PBE+D3(BJ)+SOC gives CsI (Fm-3m) (+3% biaxial strain in the (001) plane) a lowest zone-centre optic mode frequency (negative when imaginary) of 51.90 1/cm.